Simulation summary

chromium orthovanadate-III (112), terminated by a half-occupied layer of O, with a half-occupied layer of O and O beneath
functional: r2SCAN+U
sphere-integrated magnetic moment of the topmost chromium atoms: 2.27 μ_B

C₆H₁₂CaMnO₁₂ (101̄) (C2/c), terminated by H (out of 3 H), with 2 H (out of 3 H) and C beneath
functional: r2SCAN+U+rVV10
sphere-integrated magnetic moment of the topmost manganese atoms: 4.25 μ_B

Sc₅ZrIn₆ (123) (Immm), Sc₅ZrIn₆-terminated, with Sc₅ZrIn₆ beneath
functional: DFT-r2SCAN
sphere-integrated magnetic moment of the topmost scandium atoms: 0.39 μ_B
sphere-integrated magnetic moment of the topmost zirconium atoms: 0.69 μ_B

CrNbS5 (P21/m), (101) surface, ending in S over S, S and S
functional: r2SCAN+rVV10
sphere-integrated magnetic moment of the topmost chromium atoms: 2.59 μ_B

Sr2Pb2EuCu3O8 (P4/mmm), (101) surface, ending in half a plane of Eu over PbO
functional: DFT-r2SCAN
sphere-integrated magnetic moment of the topmost europium atoms: 6.18 μ_B
sphere-integrated magnetic moment of the topmost copper atoms: 0.46 μ_B

BaCu(SeO₃)₂ (010) (C2/c), terminated by a half-occupied layer of O, with a half-occupied layer of O and 2 O beneath
functional: DFT-r2SCAN
sphere-integrated magnetic moment of the topmost copper atoms: 0.63 μ_B

GdTa₃O₉ (001) (C2/m), Gd-terminated, with 2 O beneath
functional: DFT-r2SCAN
sphere-integrated magnetic moment of the topmost gadolinium atoms: 6.83 μ_B

triclinic potassium gadolinium molybdate (011̄), O-terminated, with 2 O beneath
functional: DFT-r2SCAN
sphere-integrated magnetic moment of the topmost gadolinium atoms: 6.84 μ_B